Calculated properties

## A-type lanthanum sesquioxide, V_O-Al_La pair, charge +1, spin 1/2, on the O site with 6 La at a mean 2.73 Å, about Cs symmetry, nucleus: La with 7 O at 2.35 to 2.77 Å, 3.82 Å from the atom with the most spin, mean of 2 alike
r2SCAN on HSE06 geometries results
remark: the isotropic part lacks core polarization
isotropic HFCC for lanthanum-139: 13.9 MHz
anisotropic HF constant b of ¹³⁹La (defined by A∥ = a + 2b): 0.19 MHz